Simulation summary

gaseous TiF3Cl, name: chlorotrifluorotitanium
functional: ωB97X-D3(BJ)
zero-point energy: 0.237 eV
lowest harmonic wavenumber: 159 cm-1
highest harmonic wavenumber: 809 cm-1

gaseous CrOF2, name: difluorooxochromium
functional: ωB97X-D3(BJ)
zero-point energy: 0.199 eV

gaseous GaH3⁺, doublet, in loosely held pieces, cation of: gallium trihydride
functional: ωB97X-D3(BJ)
zero-point energy: 0.403 eV

gaseous PMe2(NEt2), name: (diethylamino)dimethylphosphine
functional: ωB97X-D3(BJ)
zero-point energy: 5.897 eV

gaseous AsCl2(NHtBu)⁺, doublet, cation of: (tert-butylamino)dichloroarsine
functional: ωB97X-D3(BJ)
remark: the ion is at best metastable
zero-point energy: 3.830 eV

gaseous ZrCl3(NEtMe), name: trichloro(ethylmethylamido)zirconium
functional: ωB97X-D3(BJ)
zero-point energy: 3.125 eV

gaseous Ru(cod)(CO)3⁻, doublet, rearranged, anion of: tricarbonyl(1,5-cyclooctadiene)ruthenium
functional: ωB97X-D3(BJ)
zero-point energy: 5.616 eV

gaseous Co(SiCl3)(CO)⁺, doublet, rearranged, cation of: carbonyl(trichlorosilyl)cobalt
functional: ωB97X-D3(BJ)
zero-point energy: 0.410 eV
lowest harmonic wavenumber: 52 cm-1
highest harmonic wavenumber: 2276 cm-1

gaseous MoO2Cl2(OMe2)⁺, doublet, in loosely held pieces, cation of: dichloro(dimethyl ether)dioxomolybdenum
functional: ωB97X-D3(BJ)
zero-point energy: 2.389 eV

gaseous TiMe3⁻, triplet, anion of: trimethyltitanium
functional: ωB97X-D3(BJ)
remark: a ground state's spin is unsure
zero-point energy: 2.686 eV

gaseous GaH2(OMe), name: dihydrido(methoxo)gallium
functional: ωB97X-D3(BJ)
zero-point energy: 1.512 eV
lowest harmonic wavenumber: 107 cm-1
highest harmonic wavenumber: 3092 cm-1

gaseous SiCl(NH2)2, name: diamidochlorosilicon
functional: ωB97X-D3(BJ)
zero-point energy: 1.479 eV
lowest harmonic wavenumber: 196 cm-1
highest harmonic wavenumber: 3706 cm-1

gaseous GaFI⁻, singlet, anion of: fluoroiodogallium
functional: ωB97X-D3(BJ)
zero-point energy: 0.049 eV

gaseous SbOF3⁺, doublet, cation of: trifluorooxoantimony
functional: ωB97X-D3(BJ)
zero-point energy: 0.234 eV
highest harmonic wavenumber: 784 cm-1

gaseous PdOF, name: fluorooxopalladium
functional: ωB97X-D3(BJ)
zero-point energy: 0.105 eV

gaseous SnF(NH2)⁻, doublet, anion of: amidofluorotin
functional: ωB97X-D3(BJ)
zero-point energy: 0.691 eV
lowest harmonic wavenumber: 136 cm-1
highest harmonic wavenumber: 3579 cm-1

gaseous PtO3, name: platinum trioxide
functional: ωB97X-D3(BJ)
zero-point energy: 0.218 eV

gaseous NbO2⁺, singlet, cation of: niobium dioxide
functional: ωB97X-D3(BJ)
zero-point energy: 0.161 eV

gaseous i-C3F7⁻, singlet, anion of: heptafluoroisopropyl radical
functional: ωB97X-D3(BJ)
zero-point energy: 0.955 eV

gaseous Sn(allyl)⁺, singlet, cation of: (allyl)tin
functional: ωB97X-D3(BJ)
zero-point energy: 1.900 eV

gaseous Mg(thd)2, name: bis(2,2,6,6-tetramethyl-3,5-heptanedionato)magnesium
functional: ωB97X-D3(BJ)
zero-point energy: 15.504 eV

gaseous Hf(tBu)Cl3, name: (tert-butyl)trichlorohafnium
functional: ωB97X-D3(BJ)
zero-point energy: 3.373 eV

gaseous Ru(OH)4⁺, doublet, cation of: tetrahydroxoruthenium
functional: ωB97X-D3(BJ)
zero-point energy: 1.562 eV

gaseous SiCl2BrI, name: bromodichloroiodosilane
functional: ωB97X-D3(BJ)
zero-point energy: 0.169 eV
lowest harmonic wavenumber: 94 cm-1
highest harmonic wavenumber: 622 cm-1

gaseous OsO2Cl⁺, singlet, cation of: chlorodioxoosmium
functional: ωB97X-D3(BJ)
zero-point energy: 0.208 eV

gaseous ZrH2F2⁺, doublet, rearranged, cation of: difluorodihydridozirconium
functional: ωB97X-D3(BJ)
zero-point energy: 0.501 eV
lowest harmonic wavenumber: 83 cm-1
highest harmonic wavenumber: 3833 cm-1

gaseous HN3⁺, doublet, cation of: hydrazoic acid
functional: ωB97X-D3(BJ)
zero-point energy: 0.534 eV

gaseous Sb(SH)3⁺, doublet, cation of: tris(sulfanyl)antimony
functional: ωB97X-D3(BJ)
zero-point energy: 0.799 eV
lowest harmonic wavenumber: 88 cm-1
highest harmonic wavenumber: 2735 cm-1

gaseous GeMe2(OH)2, name: dihydroxydimethylgermane
functional: ωB97X-D3(BJ)
zero-point energy: 2.750 eV

gaseous CHBrI2⁻, doublet, anion of: bromodiiodomethane
functional: ωB97X-D3(BJ)
zero-point energy: 0.417 eV
lowest harmonic wavenumber: 38 cm-1
highest harmonic wavenumber: 3195 cm-1

gaseous OsBr⁺, quintet, cation of: osmium monobromide
functional: ωB97X-D3(BJ)
zero-point energy: 0.020 eV
harmonic wavenumber: 327 cm-1

gaseous SiH(NH2)2⁻, singlet, anion of: diamidohydridosilicon
functional: ωB97X-D3(BJ)
zero-point energy: 1.596 eV
lowest harmonic wavenumber: 245 cm-1
highest harmonic wavenumber: 3611 cm-1